{"compound": "Si", "space_group": "Fd-3m", "system": "Ir on Si's site at the perfect 60° dislocation, Burgers vector 1/2⟨110⟩, line along ⟨110⟩, glide plane (111), core structure: glide set, with a 5/7 ring and its core atoms paired along the line, one defect per 15.4 Å of line", "method": "r²SCAN", "dNN(Ir) at the dislocation core, q = -1 [Å]": 2.29, "net atomic charge of Ir at the dislocation core from Löwdin population analysis, charge state -1 [e]": 0.17, "distance of the lowest-energy site from the dislocation core centre, charge state -1 [Å]": 3.6, "Voronoi excess volume, before segregation, of its most favourable core site at charge -1 [%]": -5.9}